Calculated properties

r2SCAN+rVV10 predicts that a shorted capacitor of wurtzite Al0.67Sc0.33N (0001) between Mo(110) electrodes (8 cation planes thick, ordered alloy with zigzag chains of the rarer cation, bcc Mo strained to fit the film, abrupt single-domain model, with Ru in place of the metal of the electrode's first plane at its top interface, polarized toward the top interface, at the interface that the polarization points away from) (remark: not checked against measurements; an electrode reconstructed) has a surface density of contacts between the film's Sc and the electrode's Mo of 15.7 per nm², a shortest Sc(film)–Mo(electrode) distance of 2.75 Å and a mean contact distance between the film's scandium and the electrode's molybdenum atoms of 3.28 Å.